DFT results

monoclinic Zr4GeP2 [P21/m], V_Zr× center (next to 4 P), supercell of 28 atoms by optB88-vdW → electronic density of states near the Fermi level (within about 0.4 eV) 0.524 states/eV per atom
rhombohedral Ta3MoVSe10 [R3m], Mo_Se× center (site 9 of 10), supercell of 45 atoms by rVV10 → electronic density of states near the Fermi level (within about 0.4 eV) 0.484 states/eV per atom, degree of spin polarisation around EF -6.89 %, net μ_spin per cell 2.916 Bohr magnetons, largest atomic spin magnetic moment 0.957 Bohr magnetons